First-principles data

At the r2SCAN+rVV10 level, monoclinic In(TeO3)Br (No. 14) (remark: without LO-TO splitting) shows a highest optical phonon frequency at Γ of 749 1/cm.
According to r2SCAN + spin-orbit coupling, n-type carriers in tetragonal BaCu2O4 (No. 88) (remark: The undoped crystal's own electrons and holes change the coefficient by 10 μV/K or more up to 10¹⁸ per cm³ at 600 K and up to 10²⁰ at 900 K, and the second set's often at heavier doping and lower temperature too. Those values, of which some even have their sign reversed, hang on the gap, and on giving electrons and holes the same relaxation time. r2SCAN usually makes a gap too narrow. HSE06 gives these bands a gap of 2.22 eV; The electrons are so heavy that they may hop rather than move in bands, which the calculation assumes) has a peak relaxation-time-normalized power factor at 300 K of 11 ×10¹⁰ W/(m K² s), a peak relaxation-time-normalized power factor at 600 K of 14 ×10¹⁰ W/(m K² s) and a peak relaxation-time-normalized power factor at 900 K of 18 ×10¹⁰ W/(m K² s).
At the r2SCAN+rVV10 level, orthorhombic CdZn4Te4Se (No. 44) (at 300 K) shows a median mean free path (MFP) of heat-conducting phonons of 190 nm, a κ-weighted median phonon speed of 2.0 km/s and a τ_median of heat-conducting phonons of 93 ps.
According to HSE06 + spin-orbit coupling, tetragonal SrZnAsF (No. 129) has a 900 K intrinsic carrier concentration of 9.1e+15 per cm³.